Simulation summary

clean Si(001)-(2×1) surface, band of the symmetric Si-H stretch of SiH2 bonded to two Si (one mode per cell) at the reacting site after the step SiH2(g) → SiH2* (at the two atoms of one dimer (bare Si and bare Si)), 2.4 nm² surface cell by PBEsol (remark: not checked against measurements; the product may have lower forms; rough, from few k-points) → per-cell infrared absorption intensity summed over x and y in the surface plane 0.2 km/mol
(101) surface of α-cristobalite SiO$_{2}$ with 4.9 Q³ silanols/nm², band of the bend of OH bonded to Si (the highest in wavenumber of 3 such; one mode per cell) at the reacting site after the step O-H* + Si(nPr)(OMe)3 → O-Si(nPr)(OMe)2* + MeOH, 1.6 nm² surface cell by PBEsol (remark: not checked against measurements; the product may have lower forms) → infrared intensity I$_{⊥}$ (per cell, field perpendicular to the surface plane) 15 km/mol